Relaxed structures from a DFT study of a 6-layer stack of WSe2 in AbA BcB AbA CaC AbA BcB stacking; sites lettered from the bottom, anions in capitals

They can include metastable forms, forms that only their symmetry keeps from distorting, and reference structures, such as a clean host or a free molecule. Many lattices were held, and may come from another functional.

A free-standing sheet (12 Se and 6 W atoms), relaxed in r2SCAN+rVV10:
18
Lattice="2.8606 -1.6516 0 2.8606 1.6516 0 0 0 51" pbc="T T F"
Se 0 0 7.324
W 1.907 0 8.99
Se 0 0 10.658
Se 1.907 0 13.932
W 3.814 0 15.6
Se 1.907 0 17.267
Se 0 0 20.532
W 1.907 0 22.2
Se 0 0 23.867
Se 3.814 0 27.132
W 0 0 28.8
Se 3.814 0 30.467
Se 0 0 33.733
W 1.907 0 35.399
Se 0 0 37.068
Se 1.907 0 40.343
W 3.814 0 42.01
Se 1.907 0 43.677

A free-standing sheet (12 Se and 6 W atoms), relaxed in rev-vdW-DF2:
18
Lattice="2.857 -1.6495 0 2.857 1.6495 0 0 0 51" pbc="T T F"
Se 0 0 7.416
W 1.905 0 9.102
Se 0 0 10.791
Se 1.905 0 13.973
W 3.809 0 15.661
Se 1.905 0 17.349
Se 0 0 20.531
W 1.905 0 22.22
Se 0 0 23.907
Se 3.809 0 27.091
W 0 0 28.78
Se 3.809 0 30.468
Se 0 0 33.651
W 1.905 0 35.338
Se 0 0 37.027
Se 1.905 0 40.211
W 3.809 0 41.898
Se 1.905 0 43.585

A free-standing sheet (12 Se and 6 W atoms), relaxed in optB86b-vdW:
18
Lattice="2.855 -1.6483 0 2.855 1.6483 0 0 0 51" pbc="T T F"
Se 0 0 7.378
W 1.903 0 9.065
Se 0 0 10.754
Se 1.903 0 13.951
W 3.807 0 15.639
Se 1.903 0 17.327
Se 0 0 20.523
W 1.903 0 22.213
Se 0 0 23.9
Se 3.807 0 27.098
W 0 0 28.787
Se 3.807 0 30.476
Se 0 0 33.673
W 1.903 0 35.36
Se 0 0 37.05
Se 1.903 0 40.247
W 3.807 0 41.935
Se 1.903 0 43.622

A free-standing sheet (12 Se and 6 W atoms), relaxed in LDA:
18
Lattice="2.8167 -1.6262 0 2.8167 1.6262 0 0 0 51" pbc="T T F"
Se 0 0 7.759
W 1.878 0 9.429
Se 0 0 11.103
Se 1.878 0 14.179
W 3.756 0 15.851
Se 1.878 0 17.524
Se 0 0 20.609
W 1.878 0 22.283
Se 0 0 23.955
Se 3.756 0 27.043
W 0 0 28.716
Se 3.756 0 30.39
Se 0 0 33.476
W 1.878 0 35.148
Se 0 0 36.822
Se 1.878 0 39.899
W 3.756 0 41.571
Se 1.878 0 43.242
